| Compound | System | Functional | Remark | ICOHP before modification, averaged over the intact back bonds between Ga and lifted surface As bound to 1 added Br [eV] | Mean ICOHP after surface treatment for the intact arsenic–gallium back bonds of a lifted surface As attached to 1 added Br [eV] |
|---|---|---|---|---|---|
| initially bare GaAs(110), after adsorbing 17.7 Br per nm² | 1.35 nm² cell | r2SCAN+rVV10 | a lower structure may exist; a rebuilt layer, which a real surface needn't reach; from a provisional projection | -4.64 | -5.28 |